formula  system  theory  remark  result
amorphous SiO2 with 4.1 OH per nm²  reaction O-[C4H12NSi]* + Ru(acac)3 → O-Ru(acac)2* + [C4H12NSi]acac (Ru(acac)3 = tris(acetylacetonato)ruthenium) at a full inhibitor layer of bis(dimethylamino)dimethylsilane (bound by SiMe2(NMe2)2 + H* → SiC4H12N* + C2H7N; 2.1 per nm²), 1.45 nm² cell  HSE06-D3(BJ)//r2SCAN+rVV10  not checked against measurements; a higher saddle may lie on the way; one patch of a glass that a learned potential made; the slab has a lower form  transition-state energy (relative to the separated reactants) 2.90 eV
low-density amorphous InGaZnO4 (5.53 g/cm³)  O atom (bonded to 1 In, 1 Ga and 1 Zn at 1.85 to 2.05 Å), quenched sample no. 2, free of defects  LAK on r2SCAN geometries  such values missed their lab check; a learned potential made the glass  quadrupole coupling C_Q of ¹⁷O 4.34 MHz
freestanding (011)-oriented HfO2 thin film 12 cation layers thick, cut from the ferroelectric orthorhombic Pca2_1 phase  polarization along c, 1 F⁻ adsorbed on the positive surface and 1 O replaced by F on the negative surface per 37 Å² cell  one-shot HSE06 on r2SCAN+rVV10 orbitals and geometries  not checked against measurements; the k-mesh can miss a band edge  ionisation energy (polarization's positive face) 8.96 eV; ionisation energy (polarization's negative face) 6.70 eV; electron affinity (polarization's positive face) 3.70 eV; electron affinity (polarization's negative face) 1.43 eV; calculated band gap (counting any surface states) 5.27 eV